Relaxed structures from a DFT study of these cases:
- Pt on Si's site with added H near the interface of Si3N4 on Si(001)
- Pt on Si's site near the interface of Si3N4 on Si(001)

They can include metastable forms and reference structures, such as a clean host or a free molecule. Learned potentials proposed many of the starting structures, and made any amorphous part.

A periodic cell (H18N72PtSi162, charge -3, net moment 1 μB), relaxed in HSE06:
253
Lattice="11.5491 0 0 0 11.5491 0 0.5542 0.4135 28.1478" pbc="T T T"
N 6.869 3.53 0.033
Si 6.557 8.941 0.025
N 11.407 5.006 0.11
N 6.547 10.627 0.115
H 0.107 5.97 0.29
N 4.046 3.933 0.467
N 4.154 0.223 0.567
Si 9.704 0.45 0.802
Si 9.921 4.547 0.985
Si 9.715 8.47 0.957
Si 2.491 3.458 1.147
Si 5.646 3.794 1.216
Si 2.548 11.517 1.233
Si 2.825 7.713 1.338
Si 5.639 11.404 1.407
Si 5.216 7.822 1.545
Si 9.961 2.357 2.224
Si 2.133 5.652 2.348
Si 9.774 6.386 2.371
Si 5.889 5.798 2.511
Si 9.633 10.197 2.478
Si 5.99 1.906 2.578
Si 2.175 9.632 2.572
Si 2.27 1.799 2.706
Si 5.712 9.668 2.922
Si 8.033 2.147 3.733
Si 0.19 6.042 3.698
Si 0.2 2.136 3.792
Si 7.878 6.039 3.772
Si 0.109 9.871 3.756
Si 3.971 5.76 3.892
Si 7.821 9.837 3.942
Si 4.146 1.917 4.064
Si 3.843 9.723 4.223
Si 0.182 4.098 5.114
Si 7.931 4.068 5.122
Si 0.177 7.915 5.131
Si 0.171 0.202 5.19
Si 7.891 0.247 5.225
Si 7.851 7.878 5.233
Si 4.049 3.917 5.311
Si 3.952 7.689 5.322
Si 4.008 0.106 5.502
Si 9.83 4.048 6.525
Si 9.815 7.849 6.528
Si 9.812 0.14 6.587
Si 2.061 4.016 6.573
Si 6.025 4.017 6.572
Si 2.021 7.831 6.616
Si 5.936 7.824 6.603
Si 2.013 0.18 6.695
Si 6.016 0.163 6.694
Si 9.813 2.11 7.888
Si 9.814 5.961 7.926
Si 2.038 2.132 7.991
Si 5.979 2.125 7.987
Si 2.053 5.92 7.969
Si 5.973 5.921 7.969
Si 2.067 9.745 7.988
Si 5.977 9.733 7.989
Si 9.814 9.732 7.951
Si 4.009 2.133 9.303
Si 7.93 2.11 9.3
Si 11.666 2.113 9.331
Si 4.011 5.935 9.295
Si 7.902 5.945 9.315
Si 11.699 5.936 9.337
Si 4.02 9.748 9.319
Si 7.9 9.698 9.347
Si 11.714 9.717 9.37
Si 4.022 0.157 10.603
Si 7.91 11.693 10.596
Si 11.723 11.7 10.638
Si 7.911 4.035 10.668
Si 11.673 4.036 10.687
Si 3.998 4.05 10.685
Si 4.018 7.82 10.721
Si 7.853 7.797 10.783
Si 11.75 7.8 10.792
Si 5.976 0.183 11.906
Si 2.107 0.202 11.971
Si 2.043 4.029 12.018
Si 5.971 4.008 11.977
Si 9.805 11.667 11.983
Si 9.794 4.047 12.091
Si 9.798 7.769 12.134
Si 2.153 7.805 12.188
Si 5.89 7.787 12.168
Si 2.271 2.119 13.324
Si 5.774 2.077 13.257
Si 9.808 2.051 13.306
Si 5.923 9.867 13.317
Si 9.801 9.754 13.377
Si 2.143 9.867 13.372
Si 5.871 5.786 13.533
Si 2.131 5.82 13.566
Si 9.795 5.895 13.615
Si 7.779 2.01 14.48
Si 11.809 2.024 14.549
Si 7.846 9.743 14.679
Si 11.739 9.781 14.713
Si 4.059 10.132 14.721
Pt 4.055 2.517 14.776
Si 3.997 4.964 14.772
Si 7.78 5.831 14.929
Si 11.78 5.911 14.99
Si 4.108 8.15 15.866
Si 7.822 11.739 15.919
Si 11.695 11.744 16.007
Si 4.034 0.534 16.061
Si 7.819 3.713 16.07
Si 11.753 3.771 16.094
Si 7.715 7.876 16.153
Si 0.34 7.983 16.252
Si 3.967 3.759 16.825
H 9.62 9.789 17.13
Si 9.701 0.682 17.232
Si 9.793 3.155 17.253
Si 9.74 8.29 17.26
Si 2.062 0.272 17.395
Si 5.797 8.597 17.425
Si 2.469 8.731 17.367
Si 5.977 11.735 17.38
Si 6.135 3.223 17.676
Si 1.821 3.313 17.776
N 6.052 10.174 18.183
N 2.143 10.281 18.274
N 1.605 1.645 18.507
N 6.3 1.56 18.486
N 2.796 7.49 18.58
H 6.377 6.744 18.761
N 5.652 7.453 18.761
H 6.831 10.124 18.843
N 9.809 3.995 18.874
H 11.593 7.228 18.9
N 6.67 4.352 18.977
N 1.326 4.542 18.984
Si 9.942 11.155 19.348
Si 4.194 6.878 19.413
N 11.147 9.893 19.424
N 4.032 5.148 19.494
Si 1.372 7.384 19.526
Si 9.844 8.709 19.577
Si 8.238 4.072 19.673
Si 11.327 4.249 19.763
Si 1.259 10.173 19.768
Si 0.765 1.367 20.038
N 8.772 10.07 20.096
N 10.658 0.853 20.229
Si 6.424 1.713 20.213
Si 5.391 4.333 20.199
Si 2.469 4.941 20.267
H 10.037 1.64 20.371
N 7.834 2.633 20.639
N 1.627 8.771 20.573
N 5.121 2.737 20.727
N 0.479 2.916 20.667
N 1.741 6.377 20.821
N 1.584 11.551 20.823
H 3.992 10.232 20.894
N 9.326 7.775 20.993
H 6.176 8.751 20.966
N 8.402 5.06 21.097
N 4.162 7.204 21.212
N 10.954 5.071 21.285
N 6 0.592 21.522
Si 2.581 7.75 21.525
H 6.513 5.822 21.627
Si 8.376 9.236 21.566
N 5.788 5.12 21.697
Si 9.603 6.16 21.679
N 6.646 9.256 21.717
N 3.073 4.406 21.827
N 3.998 10.421 21.897
Si 11.246 3.491 22.043
Si 8.307 3.604 21.997
Si 4.892 1.815 22.157
Si 4.279 5.726 22.203
Si 2.652 11.496 22.215
Si 5.715 10.598 22.276
N 3.178 1.594 22.373
N 9.785 2.787 22.4
H 11.601 8.675 22.387
Si 2.503 3.126 22.828
H 11.021 11.59 22.804
N 11.317 7.976 23.061
N 2.415 8.092 23.122
N 0.822 3.059 23.224
N 8.973 9.557 23.221
N 9.279 6.436 23.42
N 7.999 3.819 23.718
N 5.441 2.037 23.828
Si 9.818 8.101 23.807
N 2.098 10.86 23.807
N 10.889 11.545 23.813
N 8.226 0.956 23.877
Si 9.109 2.427 23.91
N 4.215 5.955 23.925
Si 1.113 7.444 23.937
N 6.063 10.825 24
N 1.363 5.806 24.124
H 4.421 7.939 24.244
Si 9.229 11.087 24.172
Si 2.665 9.271 24.305
Si 6.588 0.885 24.442
N 3.076 3.53 24.381
H 0.6 5.289 24.543
Si 8.396 5.336 24.475
N 4.295 8.837 24.7
Si 11.991 2.755 24.84
Si 2.832 5.205 24.75
Si 0.798 11.553 24.767
N 7.039 6.292 24.899
Si 5.487 5.639 25.017
N 10.284 2.525 25.079
Si 4.461 2.794 25.067
N 1.407 8.456 25.327
Si 5.561 9.777 25.277
N 1.292 1.494 25.539
N 10.099 8.409 25.54
N 5.23 4.139 25.793
N 11.951 4.087 25.915
N 8.803 10.835 25.851
N 9.123 4.9 26.014
N 11.881 10.731 26.141
N 6.576 1.006 26.19
Si 11.657 9.055 26.245
N 3.926 1.725 26.314
Si 10.31 3.733 26.254
N 6.984 8.834 26.279
Si 8.819 9.225 26.344
Si 6.768 7.069 26.446
N 2.817 5.334 26.498
N 4.762 10.575 26.525
N 5.193 6.513 26.574
Si 2.31 1.714 26.939
Si 5.041 0.63 26.998
H 4.035 10.038 26.974
Si 7.998 11.93 27.029
Si 4.443 5.056 27.073
Si 1.425 4.567 27.169
H 10.244 3.251 27.635
Si 8.587 5.085 27.681
N 7.788 6.582 27.696
Si 11.991 11.082 27.819
N 9.027 1.315 27.905
N 2.071 3.175 27.941
N 11.595 9.26 28.012
N 2.034 11.882 27.994
H 7.764 2.978 28.125
H 8.384 7.314 28.068
H 2.998 8.305 28.056
N 8.84 8.995 28.052

A periodic cell (H19N72PtSi162, charge -3), relaxed in r2SCAN:
254
Lattice="11.5491 0 0 0 11.5491 0 0.5542 0.4135 28.1478" pbc="T T T"
N 6.86 3.532 0.016
Si 6.563 8.95 0.046
N 11.393 5.029 0.082
N 6.553 10.638 0.112
H 0.137 5.97 0.316
N 4.042 3.924 0.458
N 4.158 0.225 0.563
Si 9.712 0.458 0.803
Si 9.918 4.561 0.982
Si 9.718 8.468 0.972
Si 2.482 3.457 1.147
Si 5.645 3.794 1.214
Si 2.549 11.517 1.234
Si 2.824 7.721 1.32
Si 5.644 11.415 1.41
Si 5.214 7.827 1.54
Si 9.969 2.37 2.223
Si 2.135 5.66 2.338
Si 9.774 6.393 2.375
Si 5.893 5.801 2.506
Si 9.638 10.206 2.481
Si 5.996 1.915 2.578
Si 2.171 9.631 2.566
Si 2.268 1.801 2.702
Si 5.718 9.674 2.919
Si 8.039 2.157 3.73
Si 0.195 6.041 3.693
Si 0.203 2.14 3.792
Si 7.88 6.041 3.77
Si 0.112 9.877 3.759
Si 3.973 5.766 3.885
Si 7.827 9.843 3.943
Si 4.147 1.926 4.053
Si 3.846 9.723 4.216
Si 0.196 4.103 5.114
Si 7.94 4.074 5.125
Si 0.193 7.913 5.124
Si 0.176 0.211 5.194
Si 7.905 0.258 5.226
Si 7.861 7.883 5.233
Si 4.054 3.922 5.306
Si 3.959 7.691 5.321
Si 4.014 0.112 5.491
Si 9.843 4.053 6.523
Si 9.832 7.847 6.52
Si 9.826 0.163 6.598
Si 2.073 4.017 6.577
Si 6.028 4.025 6.57
Si 2.03 7.828 6.614
Si 5.942 7.826 6.602
Si 2.023 0.185 6.693
Si 6.022 0.175 6.686
Si 9.834 2.135 7.911
Si 9.832 5.962 7.925
Si 9.834 9.735 7.932
Si 2.058 2.136 7.995
Si 5.988 2.135 7.985
Si 2.068 5.92 7.97
Si 5.978 5.922 7.97
Si 2.082 9.746 7.977
Si 5.985 9.742 7.979
Si 4.023 2.136 9.308
Si 7.935 2.135 9.305
Si 4.02 5.932 9.305
Si 7.916 5.949 9.301
Si 11.719 5.928 9.339
Si 7.919 9.702 9.316
Si 4.029 9.756 9.316
Si 11.699 2.138 9.352
Si 11.731 9.728 9.355
Si 4.029 0.162 10.608
Si 11.744 0.159 10.626
Si 7.939 11.691 10.557
Si 4.012 4.049 10.706
Si 7.911 4.062 10.684
Si 11.744 4.059 10.738
Si 4.022 7.828 10.716
Si 7.872 7.806 10.754
Si 11.743 7.807 10.764
Si 6.015 0.174 11.855
Si 2.112 0.236 11.98
Si 5.959 4.04 12.022
Si 9.821 11.666 11.957
Si 2.12 4.029 12.123
Si 9.818 4.054 12.076
Si 5.914 7.798 12.136
Si 9.802 7.775 12.118
Si 2.132 7.816 12.156
Si 5.917 2.057 13.208
Si 9.861 2.048 13.268
Si 2.095 9.867 13.334
Si 5.958 9.87 13.282
Si 2.281 2.087 13.431
Si 9.797 9.758 13.361
Si 5.86 5.844 13.571
Si 2.167 5.892 13.616
Si 9.805 5.897 13.595
Si 7.881 2.013 14.448
Si 11.794 2.017 14.553
Si 4.041 10.114 14.611
Si 7.853 9.751 14.68
Si 11.719 9.788 14.715
Pt 4.198 2.287 14.784
Si 7.802 5.824 14.917
Si 11.772 5.907 14.988
Si 4.026 5.86 15.166
H 5.648 2.477 15.478
Si 4.11 8.254 15.947
Si 7.815 11.75 15.908
Si 11.651 11.742 16.016
Si 3.977 0.388 16.13
Si 7.837 3.711 16.056
Si 11.736 3.764 16.092
Si 7.751 7.861 16.136
Si 11.848 7.976 16.242
Si 3.933 3.723 16.63
H 9.599 9.781 17.154
Si 9.667 0.68 17.259
Si 9.787 3.157 17.259
Si 9.732 8.288 17.289
Si 2.373 8.706 17.395
Si 5.976 11.711 17.381
Si 2.001 11.791 17.404
Si 5.884 8.553 17.457
Si 6.112 3.257 17.643
Si 1.819 3.32 17.757
N 6.09 10.143 18.192
N 2.096 10.253 18.29
N 1.603 1.638 18.507
N 6.269 1.563 18.46
N 2.771 7.463 18.575
H 6.353 6.653 18.753
N 5.659 7.397 18.754
N 9.8 4.002 18.874
H 11.576 7.2 18.924
H 6.868 10.107 18.861
N 6.657 4.359 18.967
N 1.319 4.547 18.97
Si 4.182 6.86 19.413
Si 9.91 11.159 19.377
N 4.019 5.133 19.477
N 11.114 9.892 19.457
Si 1.352 7.354 19.551
Si 9.814 8.708 19.597
Si 8.225 4.072 19.667
Si 11.321 4.253 19.759
Si 1.226 10.157 19.799
Si 0.757 1.366 20.044
N 8.732 10.07 20.111
N 10.643 0.859 20.244
Si 6.409 1.698 20.195
Si 5.379 4.324 20.192
Si 2.463 4.918 20.268
H 10.023 1.65 20.379
N 7.823 2.62 20.619
N 1.613 8.75 20.582
N 5.109 2.726 20.71
N 0.479 2.92 20.662
N 1.741 6.355 20.837
N 1.565 11.541 20.832
H 3.988 10.247 20.873
N 9.298 7.763 20.994
H 6.142 8.704 20.998
N 8.392 5.05 21.096
N 4.159 7.198 21.204
N 10.949 5.072 21.282
N 5.987 0.573 21.501
Si 2.578 7.741 21.537
H 6.51 5.811 21.622
Si 8.349 9.22 21.584
N 5.781 5.111 21.689
Si 9.591 6.15 21.681
N 6.62 9.224 21.735
N 3.076 4.389 21.824
N 3.983 10.403 21.884
Si 11.241 3.49 22.043
Si 8.294 3.588 21.99
Si 4.886 1.806 22.147
Si 4.279 5.718 22.21
Si 2.644 11.482 22.223
Si 5.699 10.583 22.277
N 3.171 1.582 22.368
N 9.779 2.781 22.391
H 11.595 8.723 22.431
Si 2.5 3.114 22.831
H 11.024 11.576 22.794
N 11.311 7.981 23.06
N 2.414 8.083 23.129
N 0.816 3.046 23.219
N 8.96 9.543 23.227
N 9.285 6.422 23.421
N 7.985 3.808 23.712
N 5.44 2.037 23.813
Si 9.815 8.09 23.822
N 2.101 10.844 23.813
N 10.891 11.526 23.805
N 8.221 0.945 23.855
Si 9.1 2.418 23.904
N 4.21 5.952 23.922
Si 1.105 7.439 23.939
N 6.05 10.826 23.994
N 1.351 5.795 24.104
H 4.436 7.927 24.234
Si 9.227 11.081 24.169
Si 2.671 9.254 24.322
Si 6.585 0.884 24.435
N 3.076 3.53 24.376
H 0.586 5.279 24.527
Si 8.388 5.327 24.474
Si 2.821 5.205 24.747
N 4.305 8.822 24.695
Si 11.98 2.743 24.838
Si 0.797 11.54 24.77
N 7.037 6.298 24.883
Si 5.489 5.639 25.015
N 10.273 2.508 25.075
Si 4.463 2.796 25.062
N 1.409 8.438 25.337
Si 5.563 9.771 25.278
N 1.291 1.486 25.53
N 10.097 8.398 25.55
N 5.237 4.137 25.788
N 8.808 10.836 25.847
N 11.943 4.08 25.906
N 9.114 4.887 26.007
N 11.88 10.718 26.144
N 6.579 1.01 26.181
N 3.925 1.727 26.305
Si 10.302 3.722 26.251
N 6.984 8.838 26.269
Si 11.661 9.04 26.263
Si 8.818 9.224 26.349
Si 6.766 7.077 26.439
N 2.813 5.336 26.489
N 4.752 10.581 26.512
N 5.192 6.516 26.57
Si 2.307 1.714 26.935
Si 5.04 0.634 26.995
H 4.054 10.033 26.998
Si 8.004 11.937 27.025
Si 4.442 5.058 27.071
Si 1.416 4.571 27.161
H 10.25 3.255 27.632
Si 8.586 5.086 27.679
N 7.795 6.586 27.677
Si 11.996 11.079 27.825
N 9.04 1.324 27.89
N 2.061 3.176 27.93
H 2.998 8.322 28.035
N 11.603 9.248 28.025
N 2.041 11.878 27.984
H 7.756 2.979 28.111
H 8.381 7.315 28.073
N 8.844 9.004 28.057

A periodic cell (H19N72PtSi162, charge -2, net moment 1 μB), relaxed in r2SCAN:
254
Lattice="11.5491 0 0 0 11.5491 0 0.5542 0.4135 28.1478" pbc="T T T"
N 6.864 3.528 0.023
Si 6.564 8.948 0.039
N 11.399 5.026 0.09
N 6.558 10.636 0.117
H 0.121 5.981 0.293
N 4.043 3.925 0.461
N 4.161 0.224 0.568
Si 9.715 0.455 0.799
Si 9.921 4.556 0.98
Si 9.719 8.466 0.969
Si 2.484 3.455 1.145
Si 5.645 3.793 1.212
Si 2.553 11.516 1.234
Si 2.822 7.719 1.321
Si 5.65 11.412 1.409
Si 5.217 7.828 1.541
Si 9.969 2.364 2.221
Si 2.134 5.657 2.338
Si 9.773 6.387 2.374
Si 5.891 5.801 2.505
Si 9.635 10.201 2.482
Si 5.997 1.912 2.578
Si 2.173 9.633 2.569
Si 2.272 1.8 2.704
Si 5.721 9.673 2.924
Si 8.039 2.154 3.73
Si 0.194 6.045 3.692
Si 0.206 2.14 3.79
Si 7.877 6.041 3.77
Si 0.11 9.878 3.759
Si 3.973 5.762 3.885
Si 7.828 9.841 3.951
Si 4.15 1.922 4.058
Si 3.847 9.725 4.218
Si 0.191 4.102 5.111
Si 7.935 4.072 5.121
Si 0.186 7.915 5.124
Si 0.174 0.212 5.193
Si 7.899 0.258 5.23
Si 7.859 7.877 5.238
Si 4.054 3.92 5.304
Si 3.959 7.69 5.315
Si 4.013 0.111 5.495
Si 9.838 4.052 6.519
Si 9.831 7.843 6.525
Si 9.82 0.164 6.599
Si 2.07 4.021 6.569
Si 6.027 4.022 6.568
Si 2.03 7.832 6.609
Si 5.938 7.825 6.601
Si 2.021 0.19 6.692
Si 6.019 0.173 6.691
Si 9.825 2.138 7.911
Si 9.83 5.952 7.928
Si 9.832 9.736 7.929
Si 2.048 2.141 7.992
Si 5.984 2.134 7.987
Si 2.065 5.923 7.965
Si 5.976 5.922 7.969
Si 2.078 9.748 7.974
Si 5.982 9.739 7.979
Si 4.016 2.141 9.305
Si 7.927 2.135 9.312
Si 4.016 5.936 9.301
Si 7.91 5.945 9.305
Si 11.72 5.925 9.341
Si 7.918 9.698 9.313
Si 4.025 9.758 9.311
Si 11.692 2.14 9.352
Si 11.728 9.729 9.35
Si 4.022 0.165 10.6
Si 11.739 0.158 10.622
Si 7.939 11.686 10.554
Si 4.004 4.052 10.701
Si 7.902 4.064 10.697
Si 11.736 4.054 10.744
Si 4.019 7.83 10.712
Si 7.871 7.804 10.752
Si 11.739 7.808 10.759
Si 6.01 11.72 11.846
Si 2.107 0.236 11.973
Si 5.947 4.042 12.025
Si 9.82 11.663 11.956
Si 2.116 4.027 12.123
Si 9.813 4.054 12.083
Si 2.128 7.819 12.148
Si 5.912 7.801 12.131
Si 9.801 7.773 12.117
Si 5.917 2.043 13.205
Si 9.857 2.046 13.268
Si 2.089 9.868 13.328
Si 5.96 9.87 13.278
Si 2.271 2.082 13.432
Si 9.798 9.756 13.358
Si 2.157 5.897 13.607
Si 5.86 5.855 13.569
Si 9.802 5.899 13.596
Si 7.878 2.012 14.449
Si 11.787 2.018 14.556
Si 4.04 10.109 14.601
Si 7.854 9.751 14.677
Si 11.716 9.787 14.714
Pt 4.195 2.305 14.78
Si 7.801 5.826 14.918
Si 11.77 5.907 14.987
Si 4.014 5.864 15.155
H 5.642 2.482 15.48
Si 4.112 8.249 15.942
Si 7.819 11.749 15.906
Si 11.645 11.742 16.015
Si 3.981 0.397 16.118
Si 7.836 3.712 16.057
Si 11.734 3.768 16.093
Si 7.753 7.863 16.135
Si 11.845 7.975 16.239
Si 3.934 3.731 16.643
H 9.603 9.782 17.14
Si 9.666 0.682 17.262
Si 9.786 3.159 17.262
Si 9.732 8.29 17.291
Si 2.369 8.698 17.393
Si 5.981 11.718 17.377
Si 1.998 11.799 17.399
Si 5.886 8.552 17.452
Si 6.116 3.259 17.65
Si 1.817 3.328 17.76
N 6.079 10.146 18.179
N 2.101 10.254 18.274
N 1.603 1.643 18.501
N 6.271 1.564 18.459
N 2.77 7.458 18.569
N 5.656 7.397 18.747
H 6.358 6.66 18.759
N 9.8 4.004 18.873
H 11.576 7.201 18.924
H 6.843 10.111 18.864
N 6.658 4.361 18.968
N 1.319 4.55 18.971
Si 4.182 6.858 19.412
N 11.12 9.893 19.448
Si 9.913 11.159 19.38
N 4.02 5.131 19.476
Si 1.353 7.352 19.551
Si 9.818 8.71 19.6
Si 8.227 4.074 19.67
Si 11.321 4.254 19.761
Si 1.233 10.159 19.791
Si 0.76 1.368 20.043
N 8.738 10.071 20.113
N 10.648 0.86 20.241
Si 6.413 1.698 20.198
Si 5.379 4.324 20.195
Si 2.464 4.919 20.271
H 10.027 1.65 20.384
N 7.826 2.621 20.62
N 1.62 8.752 20.574
N 5.111 2.726 20.71
N 0.483 2.921 20.662
N 1.743 6.357 20.838
N 1.573 11.542 20.823
H 3.992 10.245 20.874
N 9.301 7.763 20.993
H 6.14 8.695 21.009
N 8.394 5.05 21.098
N 4.162 7.199 21.201
N 10.951 5.072 21.283
N 5.99 0.572 21.503
Si 2.582 7.745 21.535
H 6.513 5.81 21.623
Si 8.351 9.22 21.587
N 5.783 5.112 21.691
Si 9.594 6.151 21.682
N 6.622 9.224 21.736
N 3.079 4.391 21.826
N 3.985 10.402 21.884
Si 11.244 3.489 22.044
Si 8.296 3.588 21.992
Si 4.888 1.806 22.148
Si 4.281 5.72 22.211
Si 2.647 11.482 22.221
Si 5.701 10.582 22.278
N 3.173 1.582 22.368
N 9.782 2.78 22.392
H 11.595 8.731 22.438
Si 2.502 3.114 22.832
H 11.026 11.577 22.797
N 11.313 7.981 23.059
N 2.416 8.085 23.127
N 0.818 3.045 23.221
N 8.962 9.543 23.23
N 9.288 6.421 23.422
N 7.989 3.808 23.714
N 5.441 2.037 23.816
Si 9.818 8.089 23.823
N 2.102 10.845 23.811
N 10.893 11.526 23.808
N 8.223 0.945 23.859
Si 9.103 2.417 23.906
N 4.213 5.953 23.924
Si 1.108 7.438 23.937
N 6.052 10.826 23.997
N 1.354 5.795 24.104
H 4.436 7.926 24.239
Si 9.229 11.08 24.171
Si 2.672 9.255 24.32
Si 6.587 0.884 24.437
N 3.078 3.53 24.379
H 0.587 5.279 24.522
Si 8.391 5.327 24.475
Si 2.823 5.205 24.747
N 4.304 8.823 24.699
Si 11.983 2.743 24.839
Si 0.8 11.54 24.77
N 7.04 6.298 24.888
Si 5.492 5.639 25.017
N 10.276 2.507 25.077
Si 4.465 2.796 25.063
N 1.411 8.437 25.336
Si 5.562 9.773 25.279
N 1.292 1.485 25.535
N 10.1 8.396 25.552
N 5.239 4.137 25.791
N 11.946 4.08 25.907
N 8.812 10.835 25.851
N 9.117 4.887 26.01
N 11.884 10.717 26.145
N 6.581 1.009 26.185
N 3.927 1.729 26.311
Si 10.305 3.722 26.251
N 6.987 8.837 26.279
Si 11.664 9.038 26.261
Si 6.769 7.073 26.443
Si 8.823 9.223 26.35
N 2.814 5.335 26.491
N 4.756 10.579 26.519
N 5.194 6.517 26.575
Si 2.308 1.714 26.936
Si 5.042 0.635 26.997
H 4.047 10.036 26.992
Si 8.005 11.935 27.026
Si 4.444 5.059 27.071
Si 1.418 4.571 27.161
H 10.255 3.256 27.634
Si 8.587 5.083 27.679
N 7.794 6.582 27.687
Si 12 11.077 27.824
N 9.038 1.323 27.897
N 2.06 3.176 27.936
H 2.997 8.317 28.037
N 11.606 9.247 28.027
N 2.043 11.879 27.99
H 7.76 2.974 28.116
H 8.386 7.311 28.073
N 8.846 9 28.061
